Simulation summary

An isolated sheet of monoclinic In6TeS2Se3 in Cm, monoclinic (2-layer-thick film) was studied in rVV10 (remark: doubtful), where its ionization potential (IP) equals 5.60 eV.
Within GGA-PBEsol, a (010)-oriented surface of monoclinic ordered InP0.8Sb0.2 in Cm, monoclinic (6.4 Å thick film) is found to have an ionization potential (IP) of 5.07 eV.